Task: estimate the DFT-PBEsol result for a neutral Zn antisite on the Cd site (Zn_Cd) in CdZn3S2Se2 in #6 (32-atom cell, chemical potentials of the pure elements).
Answer: formation energy -0.3 eV

Q: What does PET-OMat-S (machine-learned potential) give for Ir2Ni3Pt9Ag2 in #139?
A: The E_form is 0.0 eV/atom.

Task: estimate the DFT-PBEsol result for ZrW2Cr2MoN6 in #149.
Answer: E_form -0.7 eV/atom

Task: estimate the DFT-HSE06 result for Y2Pd6B in #166.
Answer: computed bandgap 0.0 eV

Q: What does DFT-HSE06 give for a neutral Ti vacancy in Ti3AuC in Pm-3m (40-atom cell)?
A: The average DOS within approximately ±0.4 eV of the Fermi level is 0.323 states/eV per atom.

Task: estimate the SOGGA result for a neutral B antisite on the P site (B_P) (site 1 of 7) in Ga4Al2BP7 in #160 (56-atom cell, chemical potentials of the pure elements) (remark: doubtful).
Answer: formation energy 2.4 eV

Task: estimate the DFT-HSE06 result for an Ag4SnSe5(0 0 1) slab in #87 (film thickness 5.5 Å).
Answer: work function φ 5.9 eV

Q: What does DFT-r2SCAN give for a Sc2TiMnSi2(0 0 1) slab in #115 (film thickness 14.1 Å) (remark: doubtful)?
A: The net spin moment is 0.2 μ_B/atom.

Q: What does DFT-HSE06 give for a neutral Au-site vacancy (V_Au) in AuSnSb in #156 (27-atom cell, chemical potentials of the pure elements) (remark: doubtful: it includes the strain energy of another functional's geometry)?
A: The formation energy is 0.6 eV.

Q: What does WC give for a thin film exposing the (0001) face of Co (thickness ~10 Å, Rh replacing the outermost Co atoms)?
A: The net spin moment is 1.2 μ_B/atom.

Q: What does DFT-r2SCAN give for IrCoCuAl in #216?
A: The net spin moment is 0.4 μ_B/atom.

Task: estimate the BEEF-vdW result for an YbSn3(1 1 1) slab in #221 (film thickness 8.0 Å).
Answer: work function φ 4.0 eV

Task: estimate the DFT-HSE06 result for a Ru-on-Sc substitution (Ru_Sc) in scheelite-type ScVO4 (substituted fraction x = 1/10) (remark: doubtful: it includes the strain energy of another functional's geometry).
Answer: substitution energy 8.6 eV

Q: What does mBEEF give for LaSc2Al3 in #123 (remark: doubtful: it includes the strain energy of another functional's geometry)?
A: The E_form is -0.4 eV/atom.

Task: estimate the BLYP result for a Sc-on-Ti substitution (Sc_Ti) in Hf2TiSiC4 in #156 (substituted fraction x = 1/4).
Answer: computed largest E_g near the Fermi energy 0.836 eV and computed energy separation between the highest filled and lowest empty states 0.000 eV

Task: estimate the r2SCAN+rVV10 result for a K-on-Ba substitution (K_Ba) in BaCuAs in #198 (substituted fraction x = 1/16).
Answer: substitution energy 1.7 eV

Q: What does DFT-r2SCAN give for a neutral Sc-site vacancy (V_Sc) (next to 3 In, 10 Sc and 2 Te) in Sc10In3Te3 in #189 (supercell of 32 atoms)?
A: The average DOS within approximately ±0.4 eV of the Fermi level is 0.840 states/eV per atom.

Task: estimate the DFT-HSE06 result for AgPbSeF in #129.
Answer: computed largest E_g near the Fermi energy 1.970 eV and computed energy separation between the highest filled and lowest empty states 1.970 eV

Task: estimate the DFT-HSE06 result for a neutral Te vacancy (next to 1 Mg and 3 Zn) in MgZn4S3Te2 in Cm (30-atom cell, from the pure elements) (remark: doubtful: it includes the strain energy of another functional's geometry).
Answer: formation energy 2.7 eV

Task: estimate the DFT-r2SCAN result for a La2PtPd(11-20) slab in #166 (film thickness 8.4 Å).
Answer: surface energy 1.0 J/m²

Task: estimate the DFT-HSE06 result for the (100) surface of AgAlTe2 in Pmn21 (8.8 Å film).
Answer: average nearest-neighbor distance 2.607 Å, vertical distance between the film's topmost and bottommost nuclei 7.811 Å and minimum atomic pair distance r_min 2.498 Å

Task: estimate the DFT-r2SCAN result for a CoCu2Al(0 1 0) slab in #12 (film thickness 6.7 Å).
Answer: surface energy 2.0 J/m²

Task: estimate the optB88-vdW result for Mn2Co2Ni2Au2N in #69.
Answer: net spin moment 1.0 μ_B/atom

Task: estimate the DFT-PBEsol result for a Cd-on-Ga substitution (Cd_Ga) (site 1 of 3) in Ga5Al2Sb7 in #1 (substituted fraction x = 1/10).
Answer: computed largest E_g near the Fermi energy 0.298 eV and computed energy separation between the highest filled and lowest empty states 0.000 eV

Task: estimate the r2SCAN+D3(BJ)-ATM result for an Y2CuAl3(11-20) slab in #156 (film thickness 6.6 Å).
Answer: surface energy 1.5 J/m²

Task: estimate the DFT-r2SCAN result for a CdZnSSe(0 1 0) slab in #6 (film thickness 10.1 Å).
Answer: VBM depth below vacuum 6.1 eV

Task: estimate the DFT (LDA) result for a neutral Al antisite on the La site (Al_La) in La3VAlS7 in #173 (supercell of 24 atoms) (remark: not the ground state; doubtful: the moment doesn't fit the electron count, so bands are partly filled on this k-mesh).
Answer: net spin magnetization integrated over the cell 4.972 μB and maximum atom-resolved spin moment 2.358 μB

Q: What does DFT-PBEsol give for the (101) surface of Zr5RuCo4 in P4/mmm (9.3 Å film)?
A: The surface energy is 2.5 J/m².

Q: What does DFT-HSE06 give for YWN3 in #63?
A: The mean atomic volume is 14 Å^3/atom.

Q: What does DD-r2SCANH give for a La-on-W substitution (La_W) in ZnWO4 in #13 (substituted fraction x = 1/4) (remark: doubtful: the k-mesh, or the interpolation on it, may be too coarse)?
A: The computed energy separation between the highest filled and lowest empty states is 0.764 eV.

Q: What does DFT-r2SCAN give for Fe substituting for Co in NbCoSi in F-43m (1 in 16)?
A: The net spin magnetization integrated over the cell is 1 μB and the maximum atom-resolved spin moment is 0.990 μB.

Task: estimate the GAM result for Pb6Te3Se2S in #25 (remark: doubtful: the cells may differ in a second way, such as a distortion that only some of them made, so their differences needn't come from the stated change).
Answer: E_form -0.4 eV/atom